First-principles data

PW91 gives ZnSiO3 (C2/m) (-1.5% uniaxial strain along [010]) a conduction-band effective mass of 0.32 m_0.